Calculations on the ligand transfer F* + Zn(C2H5)2 → C2H5* + ZnF(C2H5), which hands C2H5 to a top Al atom (originally bonded to 2 O and 2 F) on amorphous Al2O3 with 7.2 F per nm² (1.11 nm² cell) with r2SCAN+rVV10 (remark: one patch of a glass that a learned potential made; the surface is metastable, as it has a lower form) yield a length of the new C-Al bond in the product of 1.93 Å.